Calculated properties

According to r2SCAN+U ΔSCF (by force constants at a structure that a learned potential relaxed and DFT didn't), NaLiMgSe2 [P3m1] has a width of Eu²⁺'s emission band at 300 K of 179 meV.